First-principles data

Calculations on an isolated pair of neutral Al and Mo atoms (lowest electronic state found, spin-unrestricted) with scalar-relativistic r2SCAN yield a 2M_S at R = 0.2 Å of 1, a 2M_S at R = 0.25 Å of 1, a 2M_S at R = 0.3 Å of 1, a 2M_S at R = 0.35 Å of 1, a 2M_S at R = 0.4 Å of 1 and a 2M_S at R = 0.45 Å of 1.
With scalar-relativistic PBE0, we obtain for an isolated pair of neutral Sb and Au atoms (lowest electronic state found, spin-unrestricted) (remark: unlike r2SCAN's) a 2M_S at R = 0.4 Å of 0.00.
Calculations on a neutral Ne atom interacting with a neutral Te atom in vacuum (lowest electronic state found, spin-unrestricted) with scalar-relativistic r2SCAN yield a 2M_S at R = 1.8 Å of 0.00, a 2M_S at R = 2 Å of 0.00, a 2M_S at R = 2.2 Å of 2, a 2M_S at R = 2.4 Å of 2, a 2M_S at R = 2.6 Å of 2 and a 2M_S at R = 2.8 Å of 2.
With scalar-relativistic MP2, we obtain for a neutral Mg atom interacting with a neutral Ga atom in vacuum (lowest electronic state found, spin-unrestricted) (remark: unlike r2SCAN's) a 2M_S at R = 0.7 Å of 3.